Computed values

compound & space group & functional & calculated largest spacing between adjacent energy levels near the Fermi level [eV] & calculated HOMO-LUMO gap [eV] \\
\hline
Ba3CaFe2O9 & P-3m1 & r2SCAN+rVV10 & 1.230 & 1.230 \\